According to DFT (PBE), molybdenum iridium silicide (MoIrSi) in #62 has a bulk modulus K of 260 GPa.
According to r2SCANh, CaCdB<sub>2</sub>O<sub>5</sub> in #7 has a net spin moment of 0.0 μ_B/atom.
At the r2SCAN+U level, cadmium cobalt technetium oxide (CdCoTc<sub>2</sub>O<sub>6</sub>) in #148 shows a ΔH<sub>f</sub> of -1.6 eV atom⁻¹.
At the DFT (r2SCAN) level, SrBiO3 in P21/c shows a crystallographic density D<sub>x</sub> of 7.39 g cm⁻³, a ΔE vs. competing phases of -6 meV per atom and a cohesive energy E<sub>c</sub> of 4.52 eV atom⁻¹.
At the DFT (r2SCAN) level, lithium bismuth iodide (Li<sub>11</sub>Bi<sub>2</sub>I<sub>5</sub>) in #160 shows a ΔH<sub>f</sub> of -1.0 eV atom⁻¹.
According to r2SCAN+rVV10, Bi2Th5S13 in P-3m1 has a crystallographic density D<sub>x</sub> of 5.71 g cm⁻³, a ΔE vs. competing phases of 171 meV per atom and a cohesive energy E<sub>c</sub> of 5.53 eV atom⁻¹.
At the r2SCAN+rVV10 level, potassium niobium selenide (K<sub>3</sub>NbSe<sub>4</sub>) in #217 shows a cell volume per atom of 31 Å^3/atom.
According to DFT (r2SCAN), La2CoReO6 in Fm-3m has a ΔH<sub>f</sub> of -2.5 eV atom⁻¹.